1. Li2AgP (P63/mmc), (0001) surface: r2SCAN surface formation energy 0.50 J m-2